Computed values

Formula; Space group; Method; Remark; Result
BiSCl; P21/m; HSE06+D3; -; average of the 3 shortest interatomic distances from the Cl site 2.966 Å
WSnS2Se2; P-3m1; vdW-DF2; -; "electronic density of states near the Fermi level (within about 0.2 eV) 0.366 states/eV per atom; polycrystalline shear modulus in the Voigt-Reuss-Hill approximation 19.34 GPa; aggregate Young's modulus Y (VRH) 49.00 GPa; elastic stiffness constant C11 101.6 GPa; elastic stiffness constant C12 29.16 GPa; elastic stiffness constant C13 16.06 GPa"
CsRb2Mg3H9; R3m; r²SCAN; -; "average electronic part of the relative permittivity 3.197; directionally averaged long-wavelength refractive index 1.788; birefringence (ne − no) 0.015"
Al2PAs; P-4m2; GLLB-SC; -; calculated lowest direct band-gap energy E_dir 2.468 eV
LiY2Ag; P4/mmm; r²SCAN; -; formation energy -0.12 eV/atom
Ba4Mg2BiAsSb2; Pm; r²SCAN; -; formation energy -1.09 eV/atom
AgCu2Ga; P4/mmm; PBEsol; doubtful: differences from other cells or methods may come from unequal k-meshes, smearings or other settings; lowest zone-centre optic mode frequency (negative when imaginary) 84.97 1/cm
HfZrGe; P4/nmm; MACE-MPA-0 (machine-learned potential); -; formation energy -0.64 eV/atom